First-principles data

HSE06 (partly with r²SCAN force constants) + T-matrix and Boltzmann transport gives Be on Zn's site in ZnInGaO4 (R3m) (ordered model, neutral, averaged over directions) (remark: the same calculation in r2SCAN missed its lab check; the real, disordered material conducts heat much less well) a threshold defect concentration (lowering the lattice thermal conductivity at 300 K by 10%) of 1.1e+20 cm⁻³.
PBEsol (partly with r²SCAN force constants) + T-matrix and Boltzmann transport predicts that Se on O's site in beta-Ga2O3 (C2/m) (threefold (two octahedral Ga neighbors) O site, neutral, averaged over directions) (remark: the same calculation in r2SCAN missed its lab check) has a threshold defect concentration (lowering the lattice thermal conductivity at 300 K by 10%) of 7.4e+19 cm⁻³.
PBEsol (partly with r²SCAN force constants) + T-matrix and Boltzmann transport gives Au_C in 3C-carborundum (F-43m, No. 216) (defect charge +3, carrier-phonon scattering not included) (remark: the same calculation in r2SCAN missed its lab check on dopants that give free carriers; the defect's scattering is probably a little low; from a small supercell, whose images affect the defect strongly) a threshold defect concentration (lowering the lattice thermal conductivity at 300 K by 10%) of 2.9e+18 cm⁻³ and a threshold defect concentration (lowering the lattice thermal conductivity at 300 K by 50%) of 3.9e+19 cm⁻³.
r²SCAN + T-matrix and Boltzmann transport gives Fe_Al in aluminium nitride (orientation-averaged, defect charge +1, spin moment 4 μB, neglecting scattering by free electrons and holes) (remark: this method missed its lab check on dopants that give free carriers; the defect's scattering is probably a little low; leaves out scattering by the defect's spin or reorientation; sensitive to a small gap between the defect's levels) a threshold defect concentration (lowering the lattice thermal conductivity at 300 K by 10%) of 5e+18 cm⁻³ and a threshold defect concentration (lowering the lattice thermal conductivity at 300 K by 50%) of 7.3e+19 cm⁻³.
HSE06 (partly with r²SCAN force constants) + T-matrix and Boltzmann transport predicts that As on Mg's site in MgO (Fm-3m) (charge +3, no free-carrier scattering) (remark: the same calculation in r2SCAN missed its lab check on dopants that give free carriers; the defect's scattering is probably a little low) has a threshold defect concentration (lowering the lattice thermal conductivity at 300 K by 10%) of 2.7e+19 cm⁻³ and a threshold defect concentration (lowering the lattice thermal conductivity at 300 K by 50%) of 4e+20 cm⁻³.
r²SCAN + T-matrix and Boltzmann transport gives Zr_In in indium(III) arsenide (defect charge +1, carrier-phonon scattering not included) (remark: this method missed its lab check on dopants that give free carriers; the defect's scattering is probably a little low; the host's gap nearly or wholly closes in this functional) a threshold defect concentration (lowering the lattice thermal conductivity at 300 K by 10%) of 1.5e+19 cm⁻³ and a threshold defect concentration (lowering the lattice thermal conductivity at 300 K by 50%) of 2.3e+20 cm⁻³.
PBEsol (partly with r²SCAN force constants) + T-matrix and Boltzmann transport predicts that Li_Ga in gallium(III) arsenide (defect charge -2, carrier-phonon scattering not included) (remark: the same calculation in r2SCAN missed its lab check on dopants that give free carriers; the defect's scattering is probably a little low; the change in the bonds probably reaches beyond the atoms calculated; from a small supercell, whose images affect the defect strongly) has a threshold defect concentration (lowering the lattice thermal conductivity at 300 K by 10%) of 8.4e+18 cm⁻³ and a threshold defect concentration (lowering the lattice thermal conductivity at 300 K by 50%) of 1.3e+20 cm⁻³.
PBEsol (partly with r²SCAN force constants) + T-matrix and Boltzmann transport gives F_N in gallium(III) nitride (q = 0, F displaced into an interstitial–vacancy-like geometry, isotropic average) (remark: the same calculation in r2SCAN missed its lab check) a threshold defect concentration (lowering the lattice thermal conductivity at 300 K by 10%) of 2.4e+18 cm⁻³ and a threshold defect concentration (lowering the lattice thermal conductivity at 300 K by 50%) of 4e+19 cm⁻³.
r²SCAN + T-matrix and Boltzmann transport predicts that Ta on In's site in bixbyite In2O3 (Ia-3) (C2-symmetric In site, charge +2, no free-carrier scattering) (remark: this method missed its lab check on dopants that give free carriers; the defect's scattering is probably a little low) has a threshold defect concentration (lowering the lattice thermal conductivity at 300 K by 10%) of 1e+20 cm⁻³.
PBEsol (partly with r²SCAN force constants) + T-matrix and Boltzmann transport predicts that H_i in alpha-aluminium oxide (R-3c, No. 167) (charge state -1, free-carrier scattering neglected, directionally averaged) (remark: the same calculation in r2SCAN missed its lab check on dopants that give free carriers; the defect's scattering is probably a little low) has a threshold defect concentration (lowering the lattice thermal conductivity at 300 K by 10%) of 7.3e+19 cm⁻³.
HSE06 (partly with r²SCAN force constants) + T-matrix and Boltzmann transport gives Fe_i in boron nitride (F-43m, No. 216) (defect charge +2, carrier-phonon scattering not included) (remark: the same calculation in r2SCAN missed its lab check on dopants that give free carriers; the defect's scattering is probably a little low; from a small supercell, whose images affect the defect strongly; rough, as a distortion around the defect is nearly unstable) a threshold defect concentration (lowering the lattice thermal conductivity at 300 K by 10%) of 1.5e+18 cm⁻³ and a threshold defect concentration (lowering the lattice thermal conductivity at 300 K by 50%) of 2.2e+19 cm⁻³.
PBEsol (partly with r²SCAN force constants) + T-matrix and Boltzmann transport predicts that Si_Al in aluminium arsenide (defect charge +1, carrier-phonon scattering not included) (remark: the same calculation in r2SCAN missed its lab check on dopants that give free carriers; the defect's scattering is probably a little low) has a threshold defect concentration (lowering the lattice thermal conductivity at 300 K by 10%) of 4.3e+19 cm⁻³ and a threshold defect concentration (lowering the lattice thermal conductivity at 300 K by 50%) of 7.6e+20 cm⁻³.